Calculated properties

formula  symmetry  system  method  distance between H and its nearest neighbor P in the +1 charge state [Å]  distance between H and its nearest neighbor Al in the -1 charge state [Å]
ordered In0.5Al0.5P  P-4m2  interstitial hydrogen atom (H_i)  DD-RSH-CAM  1.43  1.84